Simulation summary

At the DFT (PBEsol) level, a Cu-for-Ag substitution in hexagonal Al3Ag2Sr (P6/mmm, no. 191) (substituted fraction x = 1/12) shows an electronic DOS in a window of about ±0.4 eV centered on the Fermi energy of 0.283 states/eV per atom.
At the WC level, a tetragonal Ba2GeO4(001) slab (I4/mmm, no. 139) (slab thickness = 12.9 Å) (remark: doubtful) shows a calculated minimum direct band gap of 2.752 eV.
According to r2SCAN meta-GGA, a Mg-for-Cu substitution in orthorhombic Fe2Cu2Ba3O5Se2 (Fmmm, no. 69) (substituted fraction x = 1/4) (remark: not the ground state) has a unit-cell parameter a of 5.756 Å, a lattice constant b of 5.729 Å, a unit-cell edge length c of 29.22 Å, an average distance from the dopant site to its 4 nearest neighbors of 2.544 Å and an atomic volume change ΔΩ/Ω0 of 3.231 %.
According to DFT (PBEsol), a neutral Sc-on-In antisite defect (site 3 of 4) in monoclinic ordered Sc0.125In0.875N (C2/m, no. 12) (pure-element reservoirs, 32-atom supercell) has a defect formation energy of -4.09 eV.
According to r2SCAN+SOC, a neutral Al-on-Ga antisite defect (site 1 of 2) in tetragonal ordered IrGa0.75Al0.25 (P4/mmm, no. 123) (32-atom simulation cell) has an electronic DOS in a window of about ±0.4 eV centered on the Fermi energy of 0.304 states/eV per atom.
According to r2SCAN+D3(BJ), a neutral Hf vacancy (site 3 of 4) in trigonal ordered Hf0.8Ti0.2S0.8Se1.2 (P3m1, no. 156) (45-atom simulation cell) has an average outward breathing displacement of the defect's nearest neighbours of -0.224 Å and a maximum host-atom displacement of 0.893 Å.
At the DFT (PBEsol) level, tetragonal Cu2Pt3W (P4/mmm, no. 123) shows an optical reflectivity at a wavelength of 589 nm of 59.78 %, a real part of the complex refractive index at 589 nm of 3.249, an Im(ñ) at 589 nm of 3.776, a real part of the complex refractive index at 193 nm of 1.506 and an Im(ñ) at 193 nm of 2.002.
At the HSE06 hybrid DFT level, F substituting for O in Sr2TiOsO6 (Fm-3m) (1 in 18) (remark: doubtful: the cell isn't fully relaxed) shows an electronic DOS in a window of about ±0.4 eV centered on the Fermi energy of 0.182 states/eV per atom.
At the SOGGA level, a trigonal Co2RhMo(11-20) slab (P3m1, no. 156) (slab thickness = 6.6 Å) (remark: doubtful: it includes the strain energy of another functional's geometry) shows a surface energy σ of 2.85 J m⁻².
According to HISS, a tetragonal Bi4Sc5Te(110) slab (I4/m, no. 87) (slab thickness = 13.2 Å) (remark: doubtful: it includes the strain energy of another functional's geometry) has a surface energy σ of 0.81 J m⁻².
At the r2SCAN meta-GGA level, a tetragonal AgY2Mg(110) slab (P4/mmm, no. 123) (slab thickness = 7.8 Å) shows a calculated band gap Eg of 0.00 eV.
According to SCAN, neutral interstitial Ge in monoclinic Ge11C (C2, no. 5) (24-atom simulation cell) has a calculated E_LUMO − E_HOMO of 0.000 eV.
At the DD-r2SCANH level, a vanadium-for-Zr substitution in triclinic ZrBr2I2 (P-1, no. 2) (substituted fraction x = 1/6) (remark: doubtful) shows a calculated max. energy gap near EF of 2.148 eV.
According to DFT (PBEsol), a thin (101)-oriented layer of In2Pt (film thickness ~11 Å) has an electron work function of 4.37 eV.
At the PBEsol+SOC level, a monoclinic MnCoS3(100) slab (P2_1/m, no. 11) (slab thickness = 11.3 Å) shows an electron work function of 5.48 eV.
According to DFT (PBEsol), hexagonal RhSc3Y3Si2 (P-62m, no. 189) has an electronic DOS in a window of about ±0.4 eV centered on the Fermi energy of 1.101 states/eV per atom.